DFT results

1. ReSiZr (space group P31m), Ti(Zr) defect, 1 of 9 replaced: LAK D(E) averaged from about 0.4 eV below to about 0.4 eV above EF 0.237 states/eV per atom